## NiFePBr, two-dimensional crystal, uniaxially strained in-plane by +1.6%, normal to a shortest lattice vector
PBEsol results
lowest optical phonon at the zone centre (negative if imaginary): 92.11 cm⁻¹